Simulation summary

We ran HSE06 hybrid DFT on LiNbO₃ (lithium metaniobate) (Pnma) and found that its net spin moment is 0.00 μB/atom. When Cu₂SrO₄ (Fmmm) is calculated with r2SCAN meta-GGA, the net spin moment is 0.00 μB/atom. When ZnYbH₃ (Pm3̄m) is calculated with r2SCAN meta-GGA, the net spin moment is 0.00 μB/atom. When Sc₂B₂N (R3̄m) is calculated with r2SCAN meta-GGA, the net spin moment is 0.00 μB/atom. We ran r2SCAN meta-GGA on CsLiSn2 (R-3m) and found that its net spin moment is 0.00 μB/atom. When RbKSnO2 (P21/m) is calculated with r2SCAN meta-GGA, the net spin moment is 0.00 μB/atom. We ran r2SCAN+rVV10 on InTeI (P6₃mc) and found that its net spin moment is 0.00 μB/atom. We ran r2SCAN meta-GGA on Mg2Pb (Pnma) and found that its net spin moment is 0.00 μB/atom. We ran r2SCAN+rVV10 on RbKI3 (Cm) and found that its net spin moment is 0.00 μB/atom. We ran r2SCAN+rVV10 on trigonal dilithium hexafluorozirconate and found that its net spin moment is 0.00 μB/atom. We ran HSE06 hybrid DFT on ZnRb₄SbCl₃ (Pmn2₁) and found that its net spin moment is 0.00 μB/atom. When CaBePH (P63mc) is calculated with r2SCAN meta-GGA, the net spin moment is 0.00 μB/atom.